Simulation summary

At the r2SCAN+SOC level, the (11-20) surface of WC-type NbN [P-6m2] (10.3 Å film) (remark: doubtful: it includes the strain energy of another functional's geometry) shows a surface energy per unit area of 3.19 J m-2.
According to GGA-PBE, the F_{O} defect in orthorhombic lithium cuprate (Li2CuO2) [No. 71] (F doping level: 25%) has a unit-cell parameter a of 3.008 angstrom, a unit-cell parameter b of 3.715 angstrom, a unit-cell parameter c of 9.458 angstrom, a doped-site bond distance d_avg, averaged over the 6 nearest neighbours of 2.078 angstrom and a change in cell volume per atom of 4.883 %.